Computed values

tetragonal WSi2 in #139, free-standing (110) slab, 1.14 nm thick,, 5 layers of atoms, upper face decorated with ordered hydrogen adatoms (5.6 nm⁻²), J ∥ [1-1-1], T = 300 K, decomposed by projected weight in spheres around the atoms | r2SCAN | share of the ballistic conductance (on the adsorbed H) 0.3 % | share of the ballistic conductance (layer 1 from the top, W/Si) 36.6 % | share of the ballistic conductance (layer 2 from the top, W/Si) 10.2 % | share of the ballistic conductance (layer 3 from the top, W/Si) 9.8 % | share of the ballistic conductance (layer 4 from the top, W/Si) 11.3 % | share of the ballistic conductance (layer 5 from the top, W/Si) 31.8 %
zincblende GaAs, As on the Ga site next to Si on the Ga site, charge +1, Cs symmetry, atom: the defect's Si, with 4 As as neighbours | r2SCAN (remark: the cell may be too small) | on-site force constant (stiffest axis, with all other atoms held) 12.6 eV/Å² | on-site force constant (middle axis, with all other atoms held) 12.1 eV/Å² | on-site force constant (softest axis, with all other atoms held) 11.6 eV/Å²
reaction HCOOH* → HCO* + OH* on Ru(0001) precovered with 1.3 dmpd per nm², 1.59 nm² cell, dmpd: 2,4-dimethylpentadienyl | harmonic transition-state theory on optB88-vdW//rev-vdW-DF2 (remark: the same calculation in rev-vdW-DF2 missed its lab check on clean surfaces' barriers; any barrier to entering the layer is left out) | log10 of the reaction probability per collision from the gas (300 °C, if the layer doesn't block it) 0.0
atomic hydrogen on the Ni-terminated (100) surface of δ-Ni2Si (lattice axes b < a < c), precovered with 3.8 SiCl per nm², supercell area of 1.05 nm² | rev-vdW-DF2 (remark: this method missed its lab check on clean surfaces) | formation energy (against H2(g)) -0.33 eV | change in adsorption energy from the clean surface (positive if weaker) -0.06 eV